Simulation summary

Q: What does MACE-MPA-0 (machine-learned potential) give for CrN5Ti2Zr2 in I4/mmm, tetragonal (remark: without LO-TO splitting)?
A: The ω_max(Γ) is 568 cm-1.

Task: estimate the PET-OMat-S (machine-learned potential) result for molybdenum at the ruthenium position in C2MnRuY in I-4m2, tetragonal (on 1 of 5 sublattice sites).
Answer: ΔE_sub 0.58 eV

Q: What does r2SCAN+SOC give for a neutral vanadium-site vacancy (site 2 of 5) in IrMoV14 in P4/mmm, tetragonal (32 atoms per supercell)?
A: The DOS within ~0.4 eV of EF is 1.217 states/eV per atom.

Q: What does r2SCAN+rVV10 give for Ge substituting for Al in IrCoPtAl in P4mm (25% Ge)?
A: The DOS within ~0.4 eV of EF is 0.460 states/eV per atom, the spin polarization near the Fermi level is -41.04 %, the net spin magnetization integrated over the cell is 10.25 μB and the highest spin magnetic moment among all atomic sites is 2.218 μB.

Q: What does PET-OMAD-S (machine-learned potential) give for MgRh2 in P63/mmc, hexagonal?
A: The bulk modulus K is 172 GPa.

Task: estimate the DFT-HSE06 result for palladium at the nickel position in NiTi2 in Fd-3m, cubic (on 1 of 8 sublattice sites) (remark: doubtful: it includes the strain energy of another functional's geometry).
Answer: ΔE_sub -0.48 eV

Q: What does DFT-r2SCAN give for the In4Rh5Zr(110) surface in P4/mmm, tetragonal (thickness t = 4.6 Å)?
A: The WF is 4.43 eV.

Task: estimate the DFT-r2SCAN result for As3GaLa2Rh4 in C222, orthorhombic.
Answer: DOS within ~0.4 eV of EF 0.626 states/eV per atom

Q: What does r2SCAN+SOC give for half-Heusler LuPtSb in F-43m?
A: The calculated HOMO-LUMO gap is 0.000 eV.

Task: estimate the PET-OMat-S (machine-learned potential) result for As substituting for Te (site 2 of 3) in Pb2SeTe in Pm (1 in 6).
Answer: ΔE_sub 1.11 eV

Task: estimate the SevenNet-l3i5 (machine-learned potential) result for Y8ZnAl2 in C2/m (remark: doubtful: it relaxed to a cell whose proportions differ from the given one's by over 8%).
Answer: softest optical mode frequency at q = 0 (negative if unstable) 25.98 cm-1

Task: estimate the DFT-PBEsol result for cadmium at the aluminum position in AlGa2InP4 in I-4, tetragonal (on 1 of 4 sublattice sites).
Answer: ΔE_sub 1.77 eV